Calculated properties

HISS predicts that V_O + N near the interface of a-Al2O3 on a-InGaZnO4 (1.6 Å into the a-InGaZnO4 from interface 2) (remark: one site in one model; one charge is only metastable; the glass itself may hold the carrier; includes a wider rearrangement of the stack; an unsure charge correction; the same calculation in HSE06 missed its lab check) has a defect level (+3/+2) above EV of a-InGaZnO4 of 3.85 eV.
HISS gives a Si vacancy near the interface of amorphous SiO2 on amorphous InGaZnO4 (1.8 Å into the a-SiO2 from interface 1) (remark: one site in one model; includes a wider rearrangement of the stack; the same calculation in HSE06 missed its lab check) a defect level (+2/+1) above EV of a-InGaZnO4 of 1.73 eV and a defect level (+1/0) above EV of a-InGaZnO4 of 1.90 eV.
TASK predicts that O-site C near the a-HfO2/a-InGaZnO4 interface (1.0 Å into the a-InGaZnO4 from interface 2) (remark: one site in one model; a metastable level in HSE06; the glass itself may hold the carrier; includes a wider rearrangement of the stack; the same calculation in HSE06 missed its lab check) has a defect level (+5/+4) above EV of a-InGaZnO4 of 0.90 eV, a defect level (+3/+2) above EV of a-InGaZnO4 of 2.15 eV and a defect level (+1/0) above EV of a-InGaZnO4 of 2.16 eV.